Calculated properties

With DD-PBE0, we obtain for an O vacancy holding one H in amorphous Ga-Zn oxide (Ga:Zn = 5:1) (mean over sites) (remark: a learned potential made the glass; not checked against measurements; leaves out levels buried in the valence band, so may be too shallow) an occupied KS defect level relative to the CBM, charge state -1 of -3.11 eV. Calculations on the band of the symmetric C-H stretch of CH3 bonded to O (2 modes per cell) at the reacting site after the step Si-H* + Si(nPr)(OMe)3 → Si-Si(nPr)(OMe)2* + MeOH on Si(100)-(2×1), with one H on each dimer atom (1.2 nm² cell) with r2SCAN+rVV10 (remark: the product may have lower forms) yield an intensity-weighted average harmonic wavenumber of 2968 cm⁻¹, a ν_anh (Morse estimate) of 2833 cm⁻¹ and an ω_harm (D in place of H) of 2129 cm⁻¹. With LAK on r2SCAN geometries, we obtain for InGaZnO4 (R3m) with Hf on 11.1% of the Zn sites (1.4×10²¹ cm⁻³) (crystal with Ga and Zn in separate layers, periodic array of neutral dopants, at the undoped r2SCAN lattice, no spin-orbit coupling) (remark: the same calculation in HSE06 missed its lab check) a Fermi energy referenced to the VBM of 3.936 eV, an increase in the optical absorption threshold energy of 1.961 eV, an electron optical mass of 0.626 m_0 and a Drude plasma frequency of 2.45 eV. With PBE0-D3(BJ)//ωB97X-D3(BJ), we obtain for the gas-phase dissociative ionization e⁻ + HfCp(NH2)3 → Hf(NH2)3 + Cp⁺ + 2 e⁻ (remark: not checked against measurements) a 0 K thermochemical threshold energy of 12.44 eV. Calculations on Pt on Ga's site in InGaZnO4 (space group P2/m) (Ga and Zn ordered in rows, charge +1) with r²SCAN yield a Bader charge of one Ga atom 3.5 Å from the defect center of 1.93 e and a Bader charge of one O atom 3.6 Å from the defect center of -1.30 e. Calculations on AlCl₃ adsorbed on freestanding graphene (molecular adsorption, coverage 0.77 nm⁻²) with RPBE-D3//r2SCAN+rVV10 (remark: not checked against measurements) yield an E_ads (vs. ½ Al₂Cl₆) of 0.09 eV. With transition-state theory on optB88-vdW//r2SCAN+rVV10, we obtain for the reaction MoOF4 → MoOF3* + F* at a full inhibitor layer of acetic acid (bound by AcOH → C2H3O2* + ½ H2; 5.6 per nm²), less one molecule per cell, on clean TiN(100) (1.78 nm² supercell, gas pressure 10 Pa) (remark: not checked against measurements; the product can fall back, so it assumes a further step that takes 1 s; with estimated vibrations) a log10(net TOF / s⁻¹) at 250 °C, without competing reactions of -5.7, a log10(net TOF / s⁻¹) at 400 °C, without competing reactions of -4.3 and a log10(net TOF / s⁻¹) at 550 °C, without competing reactions of -3.5. Calculations on an Al atom (bonded to 2 C and Cl, and to O of the surface) of intact adsorbed AlMe2Cl on dehydrated amorphous SiO₂ with strained, exposed Si sites and 1.4 free OH/nm² (adsorbed at a surface density of 0.69 × 10¹⁴ per cm²) with r2SCAN on r2SCAN+rVV10 geometries (remark: one small patch, and a learned potential made the glass; the surface is metastable, as it has a lower form; at best metastable, as a reacted form is lower) yield a Q_Bader of Al (ground state) of 2.33 e, a Bader charge on core-ionised Al, counting the hole's positive charge of 2.46 e and a number of electrons gained by the adsorbate on core-hole formation from Bader analysis, which overestimates the charge transfer of 0.18.